{"formula": "AlN", "case": "nitrogen-site oxygen paired with aluminum-site yttrium, charge 0, spin 1/2, about C1 symmetry, nucleus: N with 4 Al at 1.86 to 1.91 Å, 1.91 Å from the atom with the most spin", "xc": "DD-PBE0 on HSE06 geometries", "remark": "this charge is never the stable one", "isotropic hyperfine parameter A_iso of ¹⁴N [MHz]": 42.9, "¹⁴N anisotropic hyperfine constant b (A∥ = a + 2b) [MHz]": 2.57, "¹⁴N nuclear quadrupole coupling constant [MHz]": -0.25, "∫(ρ↑ − ρ↓) dV over the atom's Voronoi cell [electrons]": 0.076}